First-principles data

## C5H6N4O (P21/c)
HSE06 hybrid DFT results
calculated band-gap energy: 3.5 eV

## C4H4ClN3 (Cmce)
HSE06 hybrid DFT results
calculated band-gap energy: 3.4 eV

## Ni2O16P4Sr2Zn (P1)
HSE06 hybrid DFT results
calculated band-gap energy: 1.4 eV

## HfS8Tl3U3 (R-3m)
HSE06 hybrid DFT results
calculated band-gap energy: 0.0 eV